DFT results

formula & space group & system & method & remark & surface energy [J/m2] \\
\hline
β-Er$_2$Si$_2$O$_7$(110) slab & - & 5.3 Å thick film & DFT-PBEsol & - & 1.1 \\
Ga$_4$Zn$_2$Ag$_5$(100) slab & C2/m & 9.2 Å thick film & BEEF-vdW & doubtful: it includes the strain energy of another functional's geometry & 0.8 \\
RhTi$_2$(001) slab & I4/mmm & 4.8 Å thick film & vdW-DF-C09 & doubtful: it includes the strain energy of another functional's geometry & 3.1 \\
Mo$_6$W$_3$NbTa$_2$(001) slab & Immm & 20.1 Å thick film & PET-OMat-S (machine-learned potential) & - & 2.9 \\
CaPtP & P213 & (110) surface, 8.7 Å film & r2SCAN+SOC & - & 1.0 \\
Ni$_2$PtCo$_3$(001) slab & I4$_1$/amd & 10.5 Å thick film & DFT-PBEsol & - & 2.9 \\
In8Sn3 & C2/m & (110) surface, 8.7 Å film & WC & doubtful: it includes the strain energy of another functional's geometry & 0.5 \\
Cu$_2$Ni$_7$(10-10) slab & P-62m & 17.6 Å thick film & BEEF-vdW & doubtful: it includes the strain energy of another functional's geometry & 1.6 \\
ScCaSe$_2$(10-10) slab & R-3m & 4.5 Å thick film & SOGGA & doubtful: it includes the strain energy of another functional's geometry & 0.9 \\
NiPt$_2$Fe(100) slab & I-4m2 & 3.7 Å thick film & r2SCAN+rVV10 & - & 2.5 \\
Au$_2$Nb(001) slab & I4/mmm & 18.1 Å thick film & DFT-r2SCAN & - & 1.2 \\
Ti6GeSi2 & P-62m & (10-10) surface, 17.8 Å film & PET-OMat-S (machine-learned potential) & - & 2.1 \\
Ti$_3$PN(110) slab & Cmcm & 12.1 Å thick film & PET-MAD-S 1.6 (machine-learned potential) & - & 2.5 \\
YAlCO & P63mc & (11-20) surface, 8.6 Å film & DFT-HSE06 & - & 1.8 \\
Zn$_4$ZrHf(100) slab & Immm & 6.4 Å thick film & DFT-r2SCAN & - & 1.8 \\
Sn$_2$Ni$_3$Au$_2$(0001) slab & R-3m & 13.5 Å thick film & DFT-r2SCAN & - & 1.2 \\